DFT results

1. La3CS2 (Fddd), (001) surface, ending in La2S2 over S and, on the other side, ending in S over C: r2SCAN mean surface energy 1.03 J/m², mean tensile surface stress averaged over directions 1.2 N/m
2. YNiP (P63/mmc), (0001) surface, ending in Y over NiP and, on the other side, ending in NiP over Y: r2SCAN mean surface energy 1.90 J/m², mean tensile surface stress averaged over directions 1.5 N/m